Crystal, Space group, Theory, Result
BaNi3Cu2 intermetallic, P6/mmm, r2SCAN, magnetisation 0.081 T; spin polarisation at Fermi level -69 %
barium europium cobalt oxide BaEu2CoO5, Immm, r²SCAN+U, magnetisation 1.35 T; spin polarisation at Fermi level 100 %
Cl8 H2 Tl1 W1, P-1, r²SCAN+U+rVV10, magnetisation 0.042 T
indium chromium tantalum oxide InCrTaO6, P42nm, r²SCAN+U, magnetisation 0.23 T
nickel antimonide Ni4Sb, Imma, r2SCAN, magnetisation 0.31 T; spin polarisation at Fermi level -48 %
La2Ni3RhSn4 intermetallic, P-4m2, r2SCAN, magnetisation 0.046 T; spin polarisation at Fermi level 1 %
magnesium chromium selenide MgCr4Se8, F-43m, r2SCAN, magnetisation 0.41 T; spin polarisation at Fermi level 64 %
CrMnNiGa intermetallic, F-43m, r2SCAN, magnetisation 0.35 T; spin polarisation at Fermi level -29 %
Y2RuGe2, C2/m, r2SCAN, magnetisation 0.021 T; spin polarisation at Fermi level 26 %
Rb3PaPu2Se6, C2/m, r²SCAN+rVV10, magnetisation 0.37 T; spin polarisation at Fermi level 100 %
cesium cobalt rhodium chloride CsCoRhCl6, C2, r²SCAN+U+rVV10, magnetisation 0.14 T
La4CoZn intermetallic, P-1, r2SCAN, magnetisation 0.032 T; spin polarisation at Fermi level 5 %
Cs2Ag2UTe4, C2/m, r²SCAN+rVV10, magnetisation 0.074 T
barium nickel tantalum oxide Ba4NiTa10O30, C2, r²SCAN+U, magnetisation 0.039 T
Eu2Mo3O12, Pba2, r2SCAN, magnetisation 0.47 T
copper magnesium vanadium oxide Cu4Mg2V6O21, P1, r²SCAN+U, magnetisation 0.053 T
PuCoGa, P-62m, r2SCAN, magnetisation 0.97 T; spin polarisation at Fermi level 48 %
aubertite (CuAl(SO4)2Cl·14H2O), -, r²SCAN+rVV10, magnetisation 0.023 T
lanthanum tin oxide La5Sn3O, I4/mcm, r2SCAN, magnetisation 0.040 T; spin polarisation at Fermi level 59 %
Rb2NaHgF6, I4/mmm, r2SCAN, magnetisation 0.069 T
As5 La7 Te1, Cmcm, r²SCAN+rVV10, magnetisation 0.025 T; spin polarisation at Fermi level 2 %
potassium thallium osmium fluoride KTlOsF6, C2, r2SCAN, magnetisation 0.13 T
sodium chromium titanium selenide Na2CrTiSe4, P2/m, r2SCAN, magnetisation 0.28 T; spin polarisation at Fermi level 100 %
K3NpTi2Te6, C2/m, r²SCAN+rVV10, magnetisation 0.18 T